DFT results

antipolar orthorhombic (Pbca) ZrO2, clamped to the polar phase's (111) plane at 0% biaxial strain, in its own lowest orientation
functional: DFT (LDA)
remark: not checked against measurements
ΔE relative to the polar Pca2_1 film: -12.7 meV per formula unit

HCl-mediated Ga–Sb bond scission in the GaSb model cluster GaCl₂(H₂O)-SbH₂ in water, pathway with the new ligand coordinating to the metal first, 3 additional explicit waters, preformed etchant complex at 1 mol/L
functional: PBE0-D3(BJ)/SMD//B3LYP-D4
remark: this method missed its lab check; the metal has fewer neighbors than in many solids, so may react far more easily than its film; the metal may hold too few waters; ωB97M-V's barriers on metals are below measured ones
Gibbs energy of activation at 25 °C taken as the largest increase from the reactants or any preceding minimum: 69.1 kJ mol⁻¹
decadic logarithm of the Eyring–Polanyi rate per bond in s⁻¹ at 25 °C with the pre-formed etchant complex at 1 mol dm⁻³: 0.7

monoclinic HfO₂, C-for-O substitution paired with H at an interstitial site, O site with 3 Hf ligands, mean bond length 2.08 Å, net spin moment 1 μB when the charge is +2 and 0 μB when it is +1
functional: DD-r2SCAN + one-dimensional multiphonon theory with HSE06 coupling
remark: it has rearranged away from the named sites; one charge is never the lowest (negative U); the host also self-traps holes; such values missed their lab check badly, and real capture can be far faster
direct NMP hole capture cross section, 300 K, charge state +1: 1.3e-24 cm²

alpha-MoSi₂, Zr-for-Mo substitution
functional: DFT-PBEsol
remark: not checked against measurements
lowest eigenvalue of the elastic dipole tensor (positive for lattice expansion): 8.3 eV
middle principal value of the elastic dipole tensor Pij (positive = expands the crystal): 8.3 eV
largest principal value of the elastic dipole tensor (positive for lattice expansion): 16.3 eV

*AlH(CH₃)₂ → *Al(CH₃)₂ + *H on the Al/Rh-terminated RhAl(110) facet
functional: rev-vdW-DF2
Al-H bond length in the transition state (breaking bond): 2.67 angstrom
ν‡ (magnitude of the imaginary frequency, fixed slab): 327 cm-1
net atomic Bader charges summed over the adsorbate in the transition state: 0.32 e
ΔE_ZPE‡ for the forward reaction: -0.05 eV

gas-phase dissociative electron attachment e⁻ + ZnMe(SiH3) → Zn(SiH3)⁻ + CH3
functional: ωB97M-V//ωB97X-D3(BJ)
remark: not checked against measurements
thermochemical onset at 0 K: 1.75 eV

clean copper (111) surface, reaction RuO4 → RuO3* + O* at a full inhibitor layer of aniline (bound by aniline → C6H6N* + ½ H2; 5.4 per nm²), less one molecule per cell,, 1.48 nm² periodic slab model
functional: rev-vdW-DF2//r2SCAN+rVV10
remark: not checked against measurements
reaction energy from the separated reactants to the adsorbed products: -1.29 eV

α-cristobalite SiO2(101) with 4.9 single silanols per nm², ordered monolayer of the silanetriol C6H8O3Si (O-H* + R-Si(OH)3 → O-Si(OH)2R* + H2O, R = phenyl), 2.45 molecules per nm², 1 per cell
functional: optB88-vdW on rev-vdW-DF2 geometries
remark: this kind of calculation missed its lab check; such changes were mostly too negative; the silanes aren't cross-linked
work function change upon coating (vacuum level shift, no band bending): 0.23 eV

Si0.5Ge0.5(100)-(2×1), with one H on each dimer atom, after adsorbing 1.6 O per nm², reaction O(g) → O(surface), 1.23 nm² cell
functional: RPBE//r2SCAN+rVV10
remark: r2SCAN+rVV10 missed its lab check on metals; a rebuilt layer, which a real surface needn't reach; one random arrangement of the alloy
mean reaction energy between zero coverage and this coverage: -5.92 eV

amorphous In-Ga-Zn oxide (In:Ga:Zn = 2:1:1), Zn atom (bonded to 5 O; 3.29 Å from the defect) at interstitial H (charge -1; as H on metal; nearest metals In at 1.9 Å, In at 1.9 Å, In at 2.9 Å, Zn at 3.3 Å and Ga at 3.4 Å)
functional: LAK on r2SCAN geometries
remark: such values missed their lab check; a learned potential made the glass; usually not the lowest form at this charge
nuclear quadrupole coupling constant C_Q of ⁶⁷Zn: -22.5 MHz

δ-TaN in Fm-3m, r2SCAN structure
functional: DFT-PBEsol
remark: the lattice has imaginary phonons at 295 K in one or more functionals
average Fermi velocity: 11.1 ×10⁵ m/s

tetragonal P42/nmc phase of HfO₂ with Si on 3.12% of the cation sublattice and charge-uncompensated vacancies on 1.56% of the O sublattice, 0 GPa, Hf₃₁SiO₆₃ quasirandom supercell, single configuration
functional: r2SCAN+rVV10
remark: the cell is held, and may deform if free
average dynamical charge of Si, Born (transverse): 3.76 e
average dynamical charge of Hf, Born (transverse): 5.20 e
average dynamical charge of O, Born (transverse): -2.62 e

CH₂CCCCH₂ adsorbed on the Co/Si-terminated CoSi₂(110) surface
functional: rev-vdW-DF2
remark: this method missed its lab check on binding energies
harmonic free energy of adsorption at 10 Pa and 200 °C: -1.77 eV
harmonic free energy of adsorption at 10 Pa and 300 °C: -1.45 eV
harmonic free energy of adsorption at 10 Pa and 400 °C: -1.14 eV

BN in F-43m, Cu on B's site, with the pure elements as reservoirs
functional: rev-vdW-DF2 with HSE06 band edges
remark: not converged with the cell's size; not checked against measurements
E_form (EF at midgap): 7.85 eV
favoured charge state with the Fermi energy at the middle of the band gap: -1 e

TiO₂:Zr (rutile, 1 Zr_Ti in 8 f.u.), (101) film coherently strained to SnO₂, space group P1, axes of the ideal rutile cell
functional: DFT-PBEsol
remark: the same calculation in r2SCAN+rVV10 missed its lab check; for one orientation of the dopants; the cell is polar, so this may be a frozen ferroelectric's response; r2SCAN+rVV10 missed a lab check of how strain shifts anatase's soft mode; undoped rutile TiO2 comes out much too soft
polar soft-mode frequency ωSM along a: 77 cm-1
soft-mode frequency along the b axis: 107 cm-1
soft-mode frequency along the c axis: 94 cm-1
a-axis soft-mode contribution normalized to the a-axis ionic dielectric constant: 0.11
b-axis soft-mode contribution normalized to the b-axis ionic dielectric constant: 0.33
relative contribution of the soft mode to the lattice dielectric constant along c: 0.29

gas-phase reaction Ti(NMe2)3(OtBu) → Ti(NMe2)3(OH) + Me2C=CH2
functional: ωB97M(2)//PBE0-D3(BJ)
remark: not checked against measurements
reaction enthalpy at 298 K: 80.7 kJ mol⁻¹

reaction CHNH2* → NH2* + CH* on Si/Ti-terminated C54-TiSi2(131) (axes a < b < c)
functional: harmonic transition-state theory on rev-vdW-DF2
remark: this method missed its lab check on barriers
base-10 logarithm of the forward reaction rate constant in s⁻¹ at 200 °C: 5.8
base-10 logarithm of the forward reaction rate constant in s⁻¹ at 300 °C: 7.2
base-10 logarithm of the forward reaction rate constant in s⁻¹ at 400 °C: 8.2
log10 of the reverse reaction rate per site in s⁻¹ at unit coverages and 300 °C: 0.7

adsorbate-free Ru(0001), surface Ru atom (bonded to H and 9 Ru, and to C of the adsorbate; 0.1 Å above the adsorbate-free surface's top heavy atom) beside intact adsorbed HfCp2Cl2, 0.99 nm⁻² coverage
functional: r2SCAN+rVV10
remark: at best metastable, as a reacted form is lower
bonded Ru–H distance: 1.92 angstrom
shortest Ru–Ru bond length: 2.62 angstrom
length of the longest ruthenium–ruthenium bond: 2.74 angstrom
substrate–adsorbate bond distance d(Ru–C): 2.47 angstrom

aqueous SiF₃-OSi(OSiH₃)₃ + OH⁻ reaction (Si–O cleavage, SiO₂ cluster model), 3 additional explicit H₂O, etchant at 1 mol L⁻¹, associative reaction path
functional: PBE0-D3(BJ)/SMD//B3LYP-D4
remark: this method missed its lab check
Gibbs energy of activation at 25 °C taken as the largest increase from the reactants or any preceding minimum: 68.7 kJ mol⁻¹
log10(k_Eyring/s⁻¹) per bond at 25 °C with 1 mol/L etchant: 0.8

BSG (Si₃₀B₈O₇₂, B:Si = 4:15), reaction Si-O + H2O → Si-OH + H-O of one molecule with one Si-O bond, initial state with the molecule next to one representative site: d(Si–O) = 1.63 Å, ∠Si–O–Si = 140°, attacked Si neighbors 4 O, leaving O neighbors 2 Si
functional: r2SCAN+rVV10
remark: the glass is a bond-switching model
net Bader charge of the silicon atom under attack: 3.26 e
Bader charge of the leaving oxygen: -1.64 e
Bader effective charge of the O atom originating from the molecule: -1.25 e
net Bader charge on the transferring H: 0.63 e

NiAl in Pm-3m, Hf on Ni's site
functional: RPBE on r2SCAN geometries
remark: not checked against measurements
Hf impurity formation energy, referenced to bulk Hf and bulk Ni: 2.58 eV

RhSi in Pnma, Rh vacancy
functional: DFT-r2SCAN
relaxation volume V_rel calculated with a supercell of 96 lattice sites: -4.2 Å3

the aqueous conversion of [Bi(OH)(H2O)5]²⁺ (pentagonal pyramidal, singlet) to [Bi(OH)(H2O)4]²⁺ (square pyramidal, singlet), balanced by liquid water
functional: LC-ωPBE-D3(BJ)/SMD//B3LYP-D4 with no outer waters
remark: not checked against measurements
ΔG°(25 °C): 0.1 kJ mol⁻¹

InP (F-43m) with Mg replacing 3.12% of the In atoms (6.1×10²⁰ cm⁻³), ordered neutral dopants, r2SCAN+rVV10 lattice parameters of the pristine host, spin-orbit coupling neglected
functional: DFT-r2SCAN
remark: not checked against measurements
v_doped/v_undoped (band velocity at the Fermi surface, supercell folding corrected): 0.97
spectral weight of the band crossing EF after unfolding: 98 %
site-projected band weight on Mg (Fermi surface): 0.3 %
pre-doping band weight on the replaced atom at EF: 0.8 %